DFT results

compound & case & theory & remark & mixing energy relative to isostructural MoSe2 and MoS2 sheets [meV atom⁻¹] \\
\hline
Mo3SeS5 & 2D sheet & DFT (PBE) & doubtful: the cell and its end members may not have kept one structure & -0.089 \\
Mo3Se2S4 & sheet & Stillinger-Weber (force field) & doubtful: the cell and its end members may not have kept one structure & 9.305 \\